{"compound": "(100)-oriented BaZrIr surface", "space_group": "#129", "system": "9.3 Å thick film", "method": "r2SCAN+SOC", "surface energy per unit area [J/m2]": 1.02}
{"compound": "(100)-oriented La3Pd2Si2N3 surface", "space_group": "#139", "system": "5.8 Å thick film", "method": "HSE06", "remark": "doubtful: it includes the strain energy of another functional's geometry", "surface energy per unit area [J/m2]": 1.31}
{"compound": "(110)-oriented LiCdBO3 surface", "space_group": "#2", "system": "13.1 Å thick film", "method": "GAM", "remark": "doubtful: it includes the strain energy of another functional's geometry", "surface energy per unit area [J/m2]": 0.98}
{"compound": "(110)-oriented Hf5Zn3 surface", "space_group": "#123", "system": "11.3 Å thick film", "method": "HSE06", "remark": "doubtful: it includes the strain energy of another functional's geometry", "surface energy per unit area [J/m2]": 2.01}
{"compound": "(010)-oriented Mg2PdAu6 surface", "space_group": "#12", "system": "5.9 Å thick film", "method": "r2SCAN+SOC", "remark": "doubtful: it includes the strain energy of another functional's geometry", "surface energy per unit area [J/m2]": 1.26}
{"compound": "(110)-oriented CdZnS2 surface", "space_group": "#122", "system": "7.9 Å thick film", "method": "PBEsol", "surface energy per unit area [J/m2]": 0.47}
{"compound": "(11-20)-oriented Sc6ReO12 surface", "space_group": "#148", "system": "9.2 Å thick film", "method": "r²SCAN", "surface energy per unit area [J/m2]": 1.31}
{"compound": "(100)-oriented NiAlNO surface", "space_group": "#129", "system": "3.5 Å thick film", "method": "HSE06", "remark": "doubtful: it includes the strain energy of another functional's geometry", "surface energy per unit area [J/m2]": 0.68}
{"compound": "(100)-oriented TaWAu surface", "space_group": "#129", "system": "4.9 Å thick film", "method": "PBEsol", "surface energy per unit area [J/m2]": 2.84}
{"compound": "(100)-oriented CaAuZn3 surface", "space_group": "#107", "system": "6.1 Å thick film", "method": "r²SCAN", "surface energy per unit area [J/m2]": 0.94}
{"compound": "(10-10)-oriented BaPd2Ga surface", "space_group": "#194", "system": "7.6 Å thick film", "method": "r2SCAN+SOC", "surface energy per unit area [J/m2]": 1.09}
{"compound": "(100)-oriented CaRuCuSi2 surface", "space_group": "#119", "system": "8.0 Å thick film", "method": "N12", "remark": "doubtful: it includes the strain energy of another functional's geometry", "surface energy per unit area [J/m2]": 1.65}